DFT results

Formula & Symmetry & Functional & Result \\
\hline
Ti3AlC & Pm-3m, No. 221 & r²SCAN, harmonic & lowest optical phonon at Γ (negative if imaginary) by r2SCAN 222 cm⁻¹; highest phonon at Γ without the LO shift by r2SCAN 693 cm⁻¹; lowest phonon among the waves that double the cell (negative if imaginary) by r2SCAN -35 cm⁻¹; most imaginary phonon (negative, or 0 if there is none) by r2SCAN -35 cm⁻¹; top of the phonon spectrum by r2SCAN 693 cm⁻¹ \\
Sb8Se3 & R-3m & r²SCAN+D4, harmonic & lowest optical phonon at Γ (negative if imaginary) by r2SCAN 19 cm⁻¹; highest phonon at Γ without the LO shift by r2SCAN 187 cm⁻¹; lowest phonon among the waves that double the cell (negative if imaginary) by r2SCAN 13 cm⁻¹; most imaginary phonon (negative, or 0 if there is none) by r2SCAN 0 cm⁻¹; top of the phonon spectrum by r2SCAN 187 cm⁻¹; mean phonon frequency by r2SCAN 102 cm⁻¹ \\
NbN & P-62m, No. 189 & r²SCAN, harmonic & lowest optical phonon at Γ (negative if imaginary) by r2SCAN 203 cm⁻¹; highest phonon at Γ without the LO shift by r2SCAN 662 cm⁻¹; lowest phonon among the waves that double the cell (negative if imaginary) by r2SCAN 136 cm⁻¹; most imaginary phonon (negative, or 0 if there is none) by r2SCAN 0 cm⁻¹; top of the phonon spectrum by r2SCAN 683 cm⁻¹; mean phonon frequency by r2SCAN 416 cm⁻¹ \\
GaSiO3 & P-31m, No. 162 & r²SCAN, harmonic & lowest optical phonon at Γ (negative if imaginary) by r2SCAN 190 cm⁻¹; highest phonon at Γ without the LO shift by r2SCAN 828 cm⁻¹; lowest phonon among the waves that double the cell (negative if imaginary) by r2SCAN 56 cm⁻¹; most imaginary phonon (negative, or 0 if there is none) by r2SCAN 0 cm⁻¹; top of the phonon spectrum by r2SCAN 943 cm⁻¹; mean phonon frequency by r2SCAN 489 cm⁻¹ \\
SnGe2O6 & C2/c, No. 15 & r²SCAN, harmonic & lowest optical phonon at Γ (negative if imaginary) by r2SCAN 73 cm⁻¹; highest phonon at Γ without the LO shift by r2SCAN 983 cm⁻¹; lowest phonon among the waves that double the cell (negative if imaginary) by r2SCAN 21 cm⁻¹; most imaginary phonon (negative, or 0 if there is none) by r2SCAN 0 cm⁻¹; top of the phonon spectrum by r2SCAN 1005 cm⁻¹; mean phonon frequency by r2SCAN 411 cm⁻¹ \\
MoSi2-type HfPd2 & - & r²SCAN, harmonic & lowest optical phonon at Γ (negative if imaginary) by r2SCAN 133 cm⁻¹; highest phonon at Γ without the LO shift by r2SCAN 189 cm⁻¹; lowest phonon among the waves that double the cell (negative if imaginary) by r2SCAN 29 cm⁻¹; most imaginary phonon (negative, or 0 if there is none) by r2SCAN 0 cm⁻¹; top of the phonon spectrum by r2SCAN 191 cm⁻¹; mean phonon frequency by r2SCAN 119 cm⁻¹ \\
Sr2Ge3O8 & C2/m, No. 12 & r²SCAN, harmonic & lowest optical phonon at Γ (negative if imaginary) by r2SCAN 59 cm⁻¹; highest phonon at Γ without the LO shift by r2SCAN 711 cm⁻¹; lowest phonon among the waves that double the cell (negative if imaginary) by r2SCAN 44 cm⁻¹; most imaginary phonon (negative, or 0 if there is none) by r2SCAN 0 cm⁻¹; top of the phonon spectrum by r2SCAN 737 cm⁻¹; mean phonon frequency by r2SCAN 374 cm⁻¹ \\
perovskite CaTiO3 & Pnma, No. 62 & r²SCAN, harmonic & lowest optical phonon at Γ (negative if imaginary) by r2SCAN -33 cm⁻¹; highest phonon at Γ without the LO shift by r2SCAN 813 cm⁻¹; lowest phonon among the waves that double the cell (negative if imaginary) by r2SCAN 50 cm⁻¹; most imaginary phonon (negative, or 0 if there is none) by r2SCAN -33 cm⁻¹; top of the phonon spectrum by r2SCAN 813 cm⁻¹ \\
HfNi2B2 & I4/mmm, No. 139 & r²SCAN, harmonic & lowest optical phonon at Γ (negative if imaginary) by r2SCAN 161 cm⁻¹; highest phonon at Γ without the LO shift by r2SCAN 701 cm⁻¹; lowest phonon among the waves that double the cell (negative if imaginary) by r2SCAN 108 cm⁻¹; most imaginary phonon (negative, or 0 if there is none) by r2SCAN 0 cm⁻¹; top of the phonon spectrum by r2SCAN 701 cm⁻¹; mean phonon frequency by r2SCAN 330 cm⁻¹ \\
Ni6Si2B & P-62m, No. 189 & r²SCAN, harmonic & lowest optical phonon at Γ (negative if imaginary) by r2SCAN 161 cm⁻¹; highest phonon at Γ without the LO shift by r2SCAN 582 cm⁻¹; lowest phonon among the waves that double the cell (negative if imaginary) by r2SCAN -14 cm⁻¹; most imaginary phonon (negative, or 0 if there is none) by r2SCAN -14 cm⁻¹; top of the phonon spectrum by r2SCAN 651 cm⁻¹ \\
SmAg2Ge2 & I4/mmm, No. 139 & r²SCAN, harmonic & lowest optical phonon at Γ (negative if imaginary) by r2SCAN 70 cm⁻¹; highest phonon at Γ without the LO shift by r2SCAN 272 cm⁻¹; lowest phonon among the waves that double the cell (negative if imaginary) by r2SCAN 48 cm⁻¹; most imaginary phonon (negative, or 0 if there is none) by r2SCAN 0 cm⁻¹; top of the phonon spectrum by r2SCAN 272 cm⁻¹; mean phonon frequency by r2SCAN 123 cm⁻¹ \\
Mg2ScO3 & Immm, No. 71 & r²SCAN, harmonic & lowest optical phonon at Γ (negative if imaginary) by r2SCAN 259 cm⁻¹; highest phonon at Γ without the LO shift by r2SCAN 514 cm⁻¹; lowest phonon among the waves that double the cell (negative if imaginary) by r2SCAN 170 cm⁻¹; most imaginary phonon (negative, or 0 if there is none) by r2SCAN 0 cm⁻¹; top of the phonon spectrum by r2SCAN 603 cm⁻¹; mean phonon frequency by r2SCAN 359 cm⁻¹ \\
ZnMnGa4S8 & P-4 & harmonic phonons (r²SCAN+rVV10, with PBEsol+U's Born charges) & lowest optical phonon at Γ (negative if imaginary) by r2SCAN 80 cm⁻¹; highest phonon at Γ without the LO shift by r2SCAN 384 cm⁻¹; lowest phonon among the waves that double the cell (negative if imaginary) by r2SCAN 48 cm⁻¹; most imaginary phonon (negative, or 0 if there is none) by r2SCAN 0 cm⁻¹; top of the phonon spectrum by r2SCAN 391 cm⁻¹; mean phonon frequency by r2SCAN 228 cm⁻¹ \\
Tl3PrS3 & R-3 & r²SCAN+rVV10, harmonic & lowest optical phonon at Γ (negative if imaginary) by r2SCAN 31 cm⁻¹; highest phonon at Γ without the LO shift by r2SCAN 283 cm⁻¹; lowest phonon among the waves that double the cell (negative if imaginary) by r2SCAN 21 cm⁻¹; most imaginary phonon (negative, or 0 if there is none) by r2SCAN 0 cm⁻¹; top of the phonon spectrum by r2SCAN 293 cm⁻¹; mean phonon frequency by r2SCAN 122 cm⁻¹ \\
CsTe2O6 & R-3m, No. 166 & r²SCAN, harmonic & lowest optical phonon at Γ (negative if imaginary) by r2SCAN 57 cm⁻¹; highest phonon at Γ without the LO shift by r2SCAN 734 cm⁻¹; lowest phonon among the waves that double the cell (negative if imaginary) by r2SCAN 38 cm⁻¹; most imaginary phonon (negative, or 0 if there is none) by r2SCAN 0 cm⁻¹; top of the phonon spectrum by r2SCAN 751 cm⁻¹; mean phonon frequency by r2SCAN 325 cm⁻¹ \\
Ba3CrO6 & Cmc21 & r²SCAN, harmonic & lowest optical phonon at Γ (negative if imaginary) by r2SCAN 35 cm⁻¹; highest phonon at Γ without the LO shift by r2SCAN 916 cm⁻¹; lowest phonon among the waves that double the cell (negative if imaginary) by r2SCAN 27 cm⁻¹; most imaginary phonon (negative, or 0 if there is none) by r2SCAN 0 cm⁻¹; top of the phonon spectrum by r2SCAN 932 cm⁻¹; mean phonon frequency by r2SCAN 298 cm⁻¹ \\